DFT results

When rhombohedral CoLa2PbSrTe2O12 (R3) is calculated with r²SCAN+rVV10 (remark: doubtful), the directionally averaged hole effective mass (harmonic mean) is 7.704 m₀.
We ran r²SCAN+D3(BJ) on β-TeO2 (external pressure of 6 GPa) (remark: doubtful) and found that its directionally averaged hole effective mass (harmonic mean) is 0.763 m₀.
We ran rev-vdW-DF2 on monoclinic NbOBrI2 (C2/m) ((010) in-plane biaxial strain of -1%) and found that its directionally averaged hole effective mass (harmonic mean) is 1.195 m₀, its energy relative to the unstrained structure is 0.867 meV/atom and its avg. in-plane stress (+ = tension) is -0.403 GPa.
When triclinic C54H58Si2 (P-1) is calculated with r²SCAN+D3(BJ), the directionally averaged hole effective mass (harmonic mean) is 1.618 m₀.